DFT results

According to GGA-PBE, lithium indium diselenide (LiInSe2) (I4/mcm, No. 140) has a volume of 24.4 Å³ per atom.
According to GGA-PBE, ordered Sn0.5Ge0.25Si0.25 (Pm, No. 6) (-3% [001] uniaxial strain) has an energy relative to the unstrained cell of 8.588 meV/atom and a uniaxial stress, positive in tension of -3.083 GPa.
At the rSCAN level, an atomically thin sheet of ordered GaTeCl0.5I0.5 (in-plane strain: +3%, biaxial) (remark: doubtful) shows an electron affinity of 4.62 eV.
At the GGA-PBE level, TiSiO4 (Cmmm) (remark: doubtful) shows a mean electronic relative permittivity of 5.748.
According to GGA-PBEsol, a sheet of SnSe2 (-1.5% biaxial strain in its plane) has an energy relative to the unstrained cell of 5.328 meV/atom and a mean in-plane stress, positive in tension of -1.315 N/m.
According to EAM (force field), MoTi2Al (Fm-3m, No. 225) has a shear modulus (Hill average) of 36.83 GPa, a Young's modulus (Hill average) of 100.0 GPa, an elastic constant C11 of 138.7 GPa, an elastic constant C12 of 106.6 GPa, an elastic constant C44 of 63.58 GPa and a Poisson's ratio (Hill average) of 0.358.
According to GGA-PBEsol, ordered Ba0.5Sr0.5NbO3 (P4/mmm, No. 123) (under biaxial strain of -0.75% in the (001) plane) has a volume of 13.2 Å³ per atom.
According to GGA-PBE, ordered Hf0.25Zr0.75C (C2/m, No. 12) (under biaxial strain of +3% in the (010) plane) has a density of states within about 0.2 eV of the Fermi level of 0.150 states/eV per atom, an energy relative to the unstrained cell of 33.87 meV/atom and a mean in-plane stress, positive in tension of 13.42 GPa.